DFT results

supported Ti cluster (6 atoms) on clean TiO₂(110) in the rutile structure, lowest form found, unreacted with the surface / HSE06+D3(BJ)//r²SCAN+rVV10 (remark: the same calculation in r2SCAN+rVV10 missed its lab check; a larger cell may hold a lower, longer shape; rests on an intact structure that is metastable against reacting with the surface; the program warned about an electronic state; depends on the slab's thickness) / binding energy per atom against free atoms (positive if bound): 4.38 eV / energy to split into adsorbed clusters of 4 and 2 atoms: -1.33 eV
am-HfO₂ with a surface F concentration of 6.7 at./nm², Cl atom (bonded to B, and to Hf of the surface; Cl-B 1.87 Å, Cl-surface Hf 3.00 Å) of intact adsorbed BCl3, coverage 0.84 per nm² / r²SCAN+rVV10 (remark: one small patch, and a learned potential made the glass; the surface is metastable, as it has a lower form) / height above the adsorbate-free surface's top heavy atom: -0.9 Å
gallium monophosphide, Te_P-V_Ga pair, charge +1, spin 3/2, about C3v symmetry / DD-PBE0 on HSE06 geometries (remark: the ground state is unsure) / net spin on all the Ga atoms: 0.29 electrons / net spin on all the P atoms: 2.54 electrons / net spin on all the Te atoms: 0.17 electrons
dinickel silicide (Pnma), suspended 0.47 nm diameter [100]-oriented nanowire, 8 atoms per repeat, as Ni5Si3 / PBEsol on rescaled r²SCAN geometries (remark: not checked against measurements) / excess energy over the bulk crystal (0 K, surplus atoms referred to diamond Si): 1.364 eV/atom / excess energy per nominal surface area (0 K, surplus atoms referred to diamond Si): 2.41 J/m²